- La2Bi7O14 (P1): r2SCAN me*[010] 2.3 m_e, me* at 9° from the (100) plane normal 6.8 m_e